DFT results

solid Ti(C11H23N2)2Cl2 (C11H23N2 has SMILES CCCCC(=NC(C)C)[N-]C(C)C), molecular crystal, space group Pccn, 4 formula units per primitive cell / rev-vdW-DF2 / mean Ti–Cl bond distance: 2.319 Å / mean Ti–N bond distance: 2.083 Å / min. intermol. H-H dist.: 2.13 Å / minimum intermolecular Cl–H distance: 2.93 Å / minimum intermolecular C–H distance: 2.88 Å
copper interstitial in amorphous LaAlO$_3$, Fermi level at mid-gap / DD-PBE0 on r²SCAN geometries (remark: not checked against measurements; a learned potential made the glass) / lowest-energy charge state: 1 e
tetragonal (P42/nmc) ZrO$_2$:Ca with Ca at a cation-site fraction of 3.12% and compensating V_O at an O-site fraction of 1.56%, clamped to the polar phase's (111) plane at -1% biaxial strain, in its own lowest orientation, one quasi-random Zr31CaO63 cell / DFT (PBEsol) (remark: not checked against measurements) / short lattice constant of the pseudocubic cell: 5.071 Å / intermediate axis length of the pseudocubic unit cell: 5.071 Å / largest pseudocubic lattice parameter: 5.171 Å
Si$_{22}$C$_{22}$O$_{33}$H$_{66}$ model of organosilicate glass (SiCOH) with a methyl-to-silicon ratio of 1, reaction Si-CH3 + H2 → Si-H + CH4 of one molecule with one Si-CH3 bond, at one 1.85 Å bond picked for a low transition state, with the attacked Si bonded to 2 O and 2 C, and the leaving C to 3 H and 1 Si at angles of 111°, 111° and 113° to the bond / PBE0-D3(BJ) on r²SCAN+rVV10 geometries (remark: the same calculation in r2SCAN+rVV10 missed its lab check on reaction energies; the glass is a bond-switching model) / energy of reaction (referenced to the free gas and pristine glass, with the byproduct desorbed to the gas phase, negative when favorable): -0.06 eV
Cu [Fm$\bar{3}$m], isolated [111] wire in vacuum, 0.57 nm in diameter,, 14 atoms per repeat / DFT (r2SCAN) (remark: this method missed its lab check on elements' work functions) / Φ: 4.21 eV
SiH4 adsorbed on Mo(110) precovered with 2.9 (CH3)3CN per nm², 1.75 nm² cell / r²SCAN+rVV10//rev-vdW-DF2 (remark: the same calculation in rev-vdW-DF2 missed its lab check on clean surfaces; it may split as it lands; an adsorbed state may be short-lived; the clean surface's cell may differ in width) / shift in adsorption energy vs. the clean surface (positive if weaker): 0.12 eV
tetragonal (P42/nmc) Hf$_{0.5}$Zr$_{0.5}$O$_2$:La with La at a cation-site fraction of 12.5% and compensating V_O at an O-site fraction of 3.12%, clamped to the polar phase's (111) plane at -2% biaxial strain, in its own lowest orientation, one quasi-random Hf14Zr14La4O62 cell / r²SCAN+rVV10 (remark: not checked against measurements; the tetragonal cell is distorted, and is tetragonal only on average) / mean optical dielectric constant: 4.84
aqueous MoO$_2$(OH)-OMoO$_2$OH + H$_2$O$_2$ reaction (Mo–O cleaved, etchant O–O bond preserved, MoO$_3$ cluster model), 3 further explicit waters, etchant at 1 mol/L, a path on which the metal first binds the new group / ωB97M-V/SMD//B3LYP-D4 (remark: this method missed its lab check; includes the metal's uptake of water; the metal may hold too few waters; forms with a further bridge, which can be much lower, were left out) / ΔE$_{el}$(separated reactants → reactant complex): -65.2 kJ/mol / electronic energy change from the separated reactants to the first intermediate (metal bearing a new group other than water, bond still intact): -51.6 kJ/mol / electronic energy ΔE of the second TS (transfer of H) measured from the separated reactants: -40.8 kJ/mol / IM2 electronic energy vs. isolated reactants (non-water ligand added to metal, target bond unbroken): -45.4 kJ/mol / electronic energy of the third transition state (Mo–O bond breaking) with respect to the separated reactants: -18.7 kJ/mol / electronic energy of the product complex relative to the isolated reactants: -39.5 kJ/mol
substitutional Br at the Mo site 5.0 Å below the Si-terminated (112) surface of tetragonal MoSi$_2$ / BEEF-vdW on rescaled rev-vdW-DF2 geometries (remark: the same calculation in rev-vdW-DF2 missed its lab check on pure metals; metastable, as a structure with a displaced host atom lies lower) / ΔE for host + HBr(g) → host with Br replacing one Mo + ½ H$_2$(g) + Mo(s): 7.65 eV
HfNi$_2$Sb [P6$_3$/mmc], r2SCAN structure / PBEsol + Boltzmann transport with a constant mean free path (remark: the same calculation in r2SCAN missed its lab check; so anisotropic that a polycrystal's value can lie far from the mean) / ordinary low-field Hall coefficient R$_H$ for B ∥ a at 295 K (negative for electrons): 2.33 ×10⁻¹⁰ m³/C / ordinary Hall coefficient R$_0$ in the low-field limit (T = 295 K, H ∥ c, negative for electrons): 4.99 ×10⁻¹⁰ m³/C / directional mean of the ordinary Hall coefficient for ω$_{cτ}$ ≪ 1 at 295 K (R$_H$ < 0 for electrons): 3.21 ×10⁻¹⁰ m³/C
amorphous InGaZnO4 (cooled at 3 K/ps), Ga atom (bonded to 5 O; 3.16 Å from the defect) at an O vacancy holding one H (charge -1; as H on metal; the missing O was bonded to 2 Ga and 2 Zn; nearest metals Zn at 1.3 Å, Zn at 1.6 Å, Ga at 2.3 Å, In at 2.8 Å and Ga at 3.2 Å) / DFT (r2SCAN) (remark: such values missed their lab check; a learned potential made the glass; it may ionize in a larger cell; metals trap two of the electrons, and in HSE06 such forms are almost never as stable as charge +1) / ⁷¹Ga C_Q: -10.0 MHz / EFG tensor asymmetry: 0.16
wurtzite GaN with 16.7% Zn and 16.7% Si on the cation sublattice, (0001) film at -2% biaxial strain, one quasi-random Ga32Zn8Si8N48 cell / DFT (LDA) (remark: not checked against measurements) / a: 3.061 Å / lattice constant c: 5.147 Å